{"compound": "otherwise H-terminated Si(110)", "system": "reaction SiCl4(g) → SiCl3* + Cl* (dissociative adsorption) at two bonded surface atoms (bare Si and bare Si), cell cross-section 1.25 nm² parallel to the surface", "method": "HSE06-D3(BJ)//r2SCAN+rVV10 with a CCSD(T) cluster correction", "remark": "r2SCAN+rVV10 missed its lab check on barriers", "Ea (relative to the adsorbed state) [eV]": 0.48, "relative energy of the transition state (zero = separated reactants) [eV]": 0.05, "backward reaction barrier [eV]": 2.40, "overall kinetic barrier (largest cumulative energy climb between any state and a later one) [eV]": 0.48}
{"compound": "amorphous SiO2 bearing 4.1 fluorine atoms per square nanometer", "system": "reaction F* + RuO4 → RuO4F* (bound by one of its O in the place of that F), cell footprint 1.45 nm²", "method": "HSE06-D3(BJ)//r2SCAN+rVV10", "remark": "r2SCAN+rVV10 missed its lab check on barriers; one patch of a glass that a learned potential made; the saddle may be that of another motion; the slab has a lower form", "activation energy Ea referenced to the adsorbed state [eV]": 1.75, "ΔETS (vs. separated reactants) [eV]": 1.14}
{"compound": "β-Si3N4(0001) terminated with 6.0 NH2 and 6.0 NH groups per nm²", "system": "reaction N-H* + SiMe3Cl → N-SiMe3* + HCl (first ligand exchange), cell cross-section 1.50 nm² parallel to the surface", "method": "rev-vdW-DF2//r2SCAN+rVV10", "remark": "r2SCAN+rVV10 missed its lab check on barriers", "Ea (relative to the adsorbed state) [eV]": 1.04, "relative energy of the transition state (zero = separated reactants) [eV]": 0.64, "ΔE‡_rev (referenced to an intermediate) [eV]": 0.53, "effective energy barrier including the desorption step (largest climb from any state to any later state) [eV]": 1.04}
{"compound": "Si0.5Ge0.5(100)-(2×1) surface, each dimer atom capped by one Cl", "system": "etch step (*Ge)(*GeCl)(*Si)SiCl + HCl(g) → (*Ge)(*GeCl)SiCl2 + *SiH (HCl breaking the Si-Si back bond), simulation cell with a 1.22 nm² cross-section parallel to the surface", "method": "RPBE//r2SCAN+rVV10", "remark": "r2SCAN+rVV10 missed its lab check on barriers; one random arrangement of the alloy", "activation energy Ea, referenced to the adsorbed state [eV]": 2.19, "apparent activation barrier relative to the separated reactants [eV]": 2.26, "backward reaction barrier [eV]": 1.57, "overall barrier height, max(Ej − Ei) for state j after state i [eV]": 2.26}
{"compound": "bare W(110)", "system": "reaction C5H14NSi* + H2O → SiMe3(NMe2) + OH* at a full inhibitor layer of (dimethylamino)trimethylsilane (bound by SiMe3(NMe2) → SiC5H14N* + ½ H2; 2.0 per nm²), 1.48 nm² cell", "method": "optB88-vdW//r2SCAN+rVV10", "remark": "r2SCAN+rVV10 missed its lab check on layers' densities and losses", "activation energy Ea referenced to the adsorbed state [eV]": 0.48, "ΔETS (vs. separated reactants) [eV]": 0.22, "energy of the adsorbed products relative to the separated reactants [eV]": -0.80, "overall energy change of reaction from isolated reactants to isolated products [eV]": 0.30, "net reaction energy with reactants and products at infinite separation and the surface annealed [eV]": 0.02, "desorption energy of the gaseous by-product [eV]": 1.09}
{"compound": "pristine monoclinic HfO2(-111)", "system": "etch step F2(g) → F (on 1 Hf) + F (on 2 Hf) (F2 breaking its F-F bond), simulation cell with a 1.31 nm² cross-section parallel to the surface", "method": "r2SCAN+rVV10", "remark": "not checked against measurements; no saddle was found", "activation barrier relative to the initial state [eV]": 0.00}